Simulation summary

## In$_{6}$Te$_{3}$Se$_{2}$S (Cm)
PBE+D3(BJ) results
lattice constant a: 11.93 Å
lattice constant b: 4.249 Å
lattice constant c: 14.11 Å
density: 6.231 g/cm³
mean distance to the nearest neighbour: 2.726 Å
β of the conventional cell: 109.9 °

## CsAgF3 (I4/mcm), neutral Cs vacancy, 30-atom cell
r2SCAN results
mean outward shift of the defect site's first shell of neighbours: 0.029 Å
largest shift of a host atom: 0.099 Å

## ilmenite-type LiAsO$_{3}$, neutral arsenic vacancy ($\mathrm{V_{As}}$), relative to the pure elements, supercell of 40 atoms
PET-OMat-S (machine-learned potential) results
defect formation energy: 10.88 eV

## ordered Al$_{0.1}$In$_{0.1}$Ga$_{0.8}$Sb (Pm)
PBEsol results
computed band gap: 0.00 eV

## VCrP$_{2}$Se$_{8}$ (C2), free-standing 2D crystal, 1-layer
LDA results
work function: 5.17 eV

## LiZnP (F-43m), neutral Li-on-Zn antisite, 24-atom cell
r2SCAN results
mean outward shift of the defect site's first shell of neighbours: 0.034 Å
largest shift of a host atom: 0.043 Å

## Mg$_{4}$Ag$_{3}$Au (Im$\bar{3}$m)
EAM (force field) results
highest zone-centre vibration of the computed cell: 268.9 cm⁻¹
energy of mixing from MgAu and MgAg in the Pm-3m structure: 3.042 meV/atom

## Ti2AlN (Cmcm), neutral Ti vacancy, under -0.5% of biaxial strain in the (10-10) plane (on the ordered crystal's own axes), 32-atom cell, from the pure elements
r2SCAN+rVV10 results
remark: doubtful: it includes the strain energy of another functional's geometry
defect formation energy: 3.76 eV

## NiAuSn$_{8}$ (C222), (010) surface plane, slab thickness = 11.4 Å
PET-OMat-S (machine-learned potential) results
surface energy: 0.29 J/m²

## TaRu$_{3}$ (Pm$\bar{3}$m), neutral ruthenium vacancy ($\mathrm{V_{Ru}}$), 32 atoms per supercell
r2SCAN results
density of states within about 0.4 eV of the Fermi level: 1.035 states/eV per atom

## ordered InP$_{0.5}$As$_{0.5}$ (R3m), (11$\bar{2}$0) surface plane, slab thickness = 8.6 Å
PBE results
mean distance to the nearest neighbour: 2.583 Å
distance between the film's outermost nuclei: 7.173 Å
shortest distance between two atoms: 2.549 Å

## ordered Cd$_{0.5}$Zn$_{0.5}$Cl$_{2}$ (C2/m)
PET-OMAD-S+D3(BJ) (machine-learned potential) results
lowest optical phonon at the zone centre (negative if imaginary): 58.22 cm⁻¹

## NbSSe (P$\bar{6}$m2), bismuth on the niobium site ($\mathrm{Bi_{Nb}}$) (next to 6 S), 1-in-8 replacement
rVV10 results
density of states within about 0.4 eV of the Fermi level: 0.567 states/eV per atom

## ordered FeGe$_{0.5}$Si$_{0.5}$ (P2$_{1}$), (001) surface plane, slab thickness = 9.2 Å
SevenNet-0 (machine-learned potential) results
surface energy: 1.64 J/m²

## ordered Ge$_{1.5}$Si$_{1.5}$N$_{4}$ (R3), neutral silicon on the germanium site ($\mathrm{Si_{Ge}}$), relative to the pure elements, supercell of 28 atoms
PBEsol results
defect formation energy: -2.44 eV

## SrAlSnH (P3m1), (11-20) surface, 4.5 Å film
r2SCAN results
distance between the film's outermost nuclei: 4.405 Å
shortest distance between two atoms: 1.668 Å